DFT results

CoPdNi (P-3m1); DFT-PBEsol; magnetization M 0.89 μB per atom
MgZnSeTe (Pmm2, #25), +0.5% biaxial strain in the (001) plane; PET-OMat-S (machine-learned potential) (remark: without LO-TO splitting); maximum zone-center phonon frequency (no LO-TO splitting) 269 cm⁻¹
GeSn$_2$SiO$_8$ (Cmm2, #35); MACE-MPA-0 (machine-learned potential); minimum optical phonon frequency ω$_{min}$ at the Γ point (imaginary modes negative) 145.0 cm⁻¹
NaSbSeTe, nanosheet, +2.4% uniaxial strain along a shortest lattice vector; HSEsol; CBM depth below vacuum 4.59 eV
ScGe$_2$SbS$_5$, nanosheet; RPBE (remark: doubtful); IP 6.31 eV
Ta$_2$V$_3$Si$_3$C (P6$_3$/mcm, #193); DFT-PBE; cell volume per atom 13.5 Å³ per atom
Bi2Te3-type indium(III) telluride, on the lattice of Sb2Te3; PBE+D3(BJ); DOS within ~0.2 eV of E$_F$ 0.326 states/eV per atom
ScTaCl$_8$ (P2, #3); DFT-PBE (remark: doubtful: it includes the strain energy of another functional's geometry); heat of formation -1.70 eV/atom
CuGaSSe (Cc, #9), -0.75% biaxial strain in the (001) plane; PET-OMat-S (machine-learned potential) (remark: without LO-TO splitting); maximum zone-center phonon frequency (no LO-TO splitting) 320 cm⁻¹
GeZrO$_3$ (I4/m, #87), at 0.5 GPa; rev-vdW-DF2 (remark: doubtful); hole effective mass (harmonic mean over directions) 1.726 m0
Y2Al5BN8 (P3m1); DFT-PBE; electron effective mass 0.34 m0
Sc$_2$AlN$_3$ (Immm, #71); DFT-PBEsol; mass density 4.261 g/cm^3; nearest-neighbor distance averaged over all atoms 2.126 Å; cell parameter a 3.061 Å; unit-cell parameter b 4.419 Å; unit cell dimension c 9.157 Å; mean distance between the aluminum site and the 6 closest atoms 2.131 Å
AsSbSeTe$_2$, nanosheet; revTPSS; IP 4.99 eV
cubic CaTiO3 (Pm-3m); DFT-PBEsol; hole effective mass (harmonic mean over directions) 1.134 m0
vanadium disulfide, nanosheet, +3% uniaxial strain in its plane, at right angles to a shortest lattice vector; SevenNet-0 (machine-learned potential); energy relative to the unstrained structure 4.423 meV/atom; σ$_{2D}$ (uniaxial, tensile positive) 1.572 N/m
Ge$_5$Si (P$\bar{3}$m1, #164), -1% biaxial strain in the (0001) plane; DFT (LDA); cell volume per atom 21.0 Å³ per atom